Calculations on a (10-10)-oriented surface of La3Rh2AgIn3 (space group P-62m) (19.6 Å thin film) with SG4 yield a density of states within about 0.2 eV of the Fermi energy of 0.683 states/eV per atom.
With HSE12s, we obtain for a (0 1 0)-oriented surface of titanium monosilicide (space group Cmcm) (4.7 Å thin film) a density of states within about 0.2 eV of the Fermi energy of 0.222 states/eV per atom.
Calculations on TaRh (space group P2/m) with r2SCAN+SOC yield a density of states within about 0.2 eV of the Fermi energy of 0.892 states/eV per atom.
Calculations on BaSr2Au6 (space group P6/mmm) with PBEsol (remark: doubtful) yield a density of states within about 0.2 eV of the Fermi energy of 0.263 states/eV per atom.
Calculations on a (1 0 0)-oriented surface of LaPdZnGe2 (space group I-4m2) (4.2 Å thin film) with r2SCAN yield a density of states within about 0.2 eV of the Fermi energy of 0.322 states/eV per atom.
With HSE06, we obtain for a (10-10)-oriented surface of BaTiBi3 (space group P6_3/mmc) (6.5 Å thin film) a density of states within about 0.2 eV of the Fermi energy of 0.845 states/eV per atom.
Calculations on a (001) film of TiPdP (about 11 Å thick (on the ordered crystal's own axes), with V for the outermost Ti) with SOGGA yield a density of states within about 0.2 eV of the Fermi energy of 0.818 states/eV per atom, a spin polarisation in the vicinity of the Fermi level of 2.43 % and a highest spin moment of any atom of 1.706 Bohr magnetons.
With r2SCAN+SOC, we obtain for Rh3Cu (space group R-3m) a density of states within about 0.2 eV of the Fermi energy of 1.103 states/eV per atom and a ⟨v_F⟩ of 4.348 10⁵ m/s.
With vdW-DF3-opt2, we obtain for a (11-20)-oriented surface of Sc2InS (space group R3m) (8.8 Å thin film) a density of states within about 0.2 eV of the Fermi energy of 0.793 states/eV per atom.
Calculations on a thin film exposing the (100) face of Ca2Au2Zn (thickness t ≈ 11 Å (ordered-cell indices)) with r2SCAN (remark: doubtful) yield a density of states within about 0.2 eV of the Fermi energy of 0.434 states/eV per atom.
Calculations on a (100) film of FePtNi (about 8 Å thick (on the ordered crystal's own axes)) with HSE06 yield a density of states within about 0.2 eV of the Fermi energy of 0.281 states/eV per atom, a spin polarisation in the vicinity of the Fermi level of -23.79 % and a highest spin moment of any atom of 3.532 Bohr magnetons.
Calculations on the (11-20) surface of TaWCN (space group P-6m2) (7.3 Å film) with HSE06 yield a density of states within about 0.2 eV of the Fermi energy of 0.408 states/eV per atom.
Calculations on Ta2NbAsP2 (space group Amm2) with PBEsol yield a density of states within about 0.2 eV of the Fermi energy of 0.172 states/eV per atom.
With r2SCAN+SOC, we obtain for a (10-10)-oriented surface of Sc4RhPd2Ga (space group R-3m) (5.3 Å thin film) a density of states within about 0.2 eV of the Fermi energy of 0.745 states/eV per atom.
With HSE06, we obtain for ScPdAuZn (space group F-43m) a density of states within about 0.2 eV of the Fermi energy of 0.373 states/eV per atom and a ⟨v_F⟩ of 8.643 10⁵ m/s.
With HSE06, we obtain for the (101) surface of TaNb4Mn5 (space group P4/mmm) (11.9 Å film) a density of states within about 0.2 eV of the Fermi energy of 0.351 states/eV per atom.
With HISS, we obtain for the (101) surface of V8Sn (space group I4/mmm) (8.6 Å film) a density of states within about 0.2 eV of the Fermi energy of 0.559 states/eV per atom.
Calculations on a (1 0 1)-oriented surface of SmB2C2 (space group P4/mbm) (6.1 Å thin film) with PBEsol yield a density of states within about 0.2 eV of the Fermi energy of 1.736 states/eV per atom, a spin polarisation in the vicinity of the Fermi level of 93.01 % and a highest spin moment of any atom of 5.419 Bohr magnetons.
Calculations on a (11-20)-oriented surface of In3Cu2Co2Sb3 (space group P3m1) (4.1 Å thin film) with r2SCAN yield a density of states within about 0.2 eV of the Fermi energy of 0.692 states/eV per atom.
Calculations on the (010) surface of BaLa5Sb6 (space group C2/m) (13.9 Å film) with BLYP yield a density of states within about 0.2 eV of the Fermi energy of 0.387 states/eV per atom.
With r2SCAN+D3(BJ)-ATM, we obtain for a (1 1 0)-oriented surface of Ba3Mg4La (space group P4/mmm) (8.8 Å thin film) a density of states within about 0.2 eV of the Fermi energy of 1.226 states/eV per atom.
Calculations on a (1 0 0)-oriented surface of ZrTiSi (space group P4/nmm) (5.6 Å thin film) with WC yield a density of states within about 0.2 eV of the Fermi energy of 1.385 states/eV per atom.
With TASK, we obtain for SrIr2Si2 (space group I4/mmm) a density of states within about 0.2 eV of the Fermi energy of 0.224 states/eV per atom.
With HISS, we obtain for Mo2RuCu (space group P4mm) a density of states within about 0.2 eV of the Fermi energy of 0.666 states/eV per atom and a ⟨v_F⟩ of 3.616 10⁵ m/s.